At the r2SCAN+rVV10 level, CaSn3S4 (space group Pm) shows a minimum tin–sulfur bond distance d_min of 2.60 Å and a minimum calcium–sulfur bond distance d_min of 2.78 Å.
At the r2SCAN level, SrZnOS (space group Cmc2_1) shows a minimum zinc–oxygen bond distance d_min of 1.92 Å, a minimum strontium–oxygen bond distance d_min of 2.41 Å and a minimum zinc–sulfur bond distance d_min of 2.41 Å.
At the r2SCAN level, Ca4RhAg3 (space group R-3m) shows a minimum calcium–rhodium bond distance d_min of 2.97 Å and a minimum calcium–silver bond distance d_min of 3.04 Å.
According to r2SCAN, Sr4Ag3Al (space group Pmm2) has a minimum silver–aluminum bond distance d_min of 2.74 Å, a NN Ag–Ag separation of 2.86 Å, a minimum strontium–silver bond distance d_min of 3.27 Å and a minimum strontium–aluminum bond distance d_min of 3.34 Å.
According to r2SCAN+U+rVV10, CsMnCl4 (space group C2/m) has a minimum manganese–chlorine bond distance d_min of 2.23 Å and a minimum cesium–chlorine bond distance d_min of 3.48 Å.
According to r2SCAN+U+rVV10, RbAgCuCl5 (space group C2/c) has a minimum copper–chlorine bond distance d_min of 2.22 Å, a minimum silver–chlorine bond distance d_min of 2.44 Å and a minimum rubidium–chlorine bond distance d_min of 3.24 Å.
At the r2SCAN+rVV10 level, BaSrS2 (space group P4/nmm) shows a minimum strontium–sulfur bond distance d_min of 2.97 Å and a minimum barium–sulfur bond distance d_min of 3.11 Å.
According to r2SCAN, NaPdHg (space group Imma) has a minimum palladium–mercury bond distance d_min of 2.76 Å and a minimum sodium–palladium bond distance d_min of 3.04 Å.